oxygen interstitial close to the amorphous HfO₂/amorphous Al₂O₃ interface, 4.4 Å into the amorphous HfO2 from interface 2, bonded to 1 Hf + 2 O at charge +2, bonded to 3 Hf at charge -2; HSE06 hybrid DFT (remark: one site in one model; a metastable level; the glass itself may hold the carrier; not converged with the cell's size; this method missed its lab check; includes rebonding); vertical charge transition level above the VBM of amorphous HfO₂ (charge -1 → -2) 2.24 eV; ionic relaxation energy in charge state -2 after a vertical transition from charge state -1 1.61 eV; ΔQ (-1/-2) 5.1 amu^½ Å